Calculated properties

formula, symmetry, theory, calculated band gap [eV]
CsNbBr3, P63/mmc, HSE06, 2.28